Calculated properties

formula; symmetry; system; method; remark; surface energy [J/m2]
Na₃AgSn₂S₆ (sodium silver tin sulfide); C2/m; (110) face; r²SCAN+rVV10; -; 0.60
K₃PtO₄ (potassium platinum oxide); Pnnm; (100) face; r2SCAN meta-GGA; perhaps lowered by a distortion; 0.24
TiFeIrAl intermetallic; F4̄3m; (100) face, no spin; r2SCAN meta-GGA; may be polar; 3.42
Th4TiN5; Immm; (001) surface; r2SCAN meta-GGA; -; 1.22
W₅N₈ (tungsten nitride); P6₃/mmc; (101̄3) face; r2SCAN meta-GGA; -; 1.69
TaNb2N3; P-6m2; (20-21) surface; r2SCAN meta-GGA; -; 2.96
Er₆RuPd₂ intermetallic; P6̄2m; (112̄0) face; r2SCAN meta-GGA; -; 1.12
Li₁₂PtMo₅O₂₄ (lithium platinum molybdenum oxide); P1; (011̄) face; r2SCAN meta-GGA; -; 0.46
Ag₂Mg₇SnTe₁₀ (silver magnesium tin telluride); P2; (201) face; r²SCAN+rVV10; may be polar; 0.51
WFeIr₂ intermetallic; Cmcm; (010) face; r2SCAN meta-GGA; -; 2.44
Ti₂Ni₄AlGe (titanium nickel aluminum germanide); P4/mmm; (100) face, no spin; r2SCAN meta-GGA; -; 1.83
Sr₃SnS (strontium tin sulfide); Pnma; (201) face; r²SCAN+rVV10; may be polar; 0.70